First-principles data

1. monoclinic HfO2 [P21/c], Y on Hf's site next to Y on Hf's site, charge -1, spin 1/2, about C1 symmetry, nucleus: O with 2 Hf at 1.99 to 2.12 Å and 1 Y at 2.17 Å, 2.9 Å from the atom with the most spin: DFT-HSE06 (remark: a lower, rearranged state exists) ¹⁷O principal hyperfine coupling constant (smallest in magnitude) -0.95 MHz, oxygen-17 hyperfine interaction tensor eigenvalue with the middle absolute value -1.27 MHz, largest-magnitude principal value of the ¹⁷O hyperfine tensor -16.1 MHz, core contribution to the ¹⁷O Fermi contact term 4.08 MHz
2. sapphire (alumina), Cl_O-Si_Al associate, charge +1, spin 1/2, about C1 symmetry, nucleus: O with 3 Al at 1.80 to 1.94 Å, 2.42 Å from the atom with the most spin: DFT-HSE06 (remark: this charge is never the stable one) ¹⁷O principal hyperfine coupling constant (smallest in magnitude) -59.7 MHz, oxygen-17 hyperfine interaction tensor eigenvalue with the middle absolute value -60.0 MHz, largest-magnitude principal value of the ¹⁷O hyperfine tensor -92.7 MHz, core contribution to the ¹⁷O Fermi contact term 7.90 MHz
3. anatase titanium dioxide [#141], Ni_Ti defect, charge +2, spin 1, about C2 symmetry, nucleus: O with 3 Ti at 1.92 to 1.99 Å, 2.75 Å from the atom with the most spin, mean of 2 alike: DFT-HSE06 (remark: a lower, rearranged state exists) ¹⁷O principal hyperfine coupling constant (smallest in magnitude) -0.54 MHz, oxygen-17 hyperfine interaction tensor eigenvalue with the middle absolute value -0.66 MHz, largest-magnitude principal value of the ¹⁷O hyperfine tensor -9.43 MHz, core contribution to the ¹⁷O Fermi contact term 2.36 MHz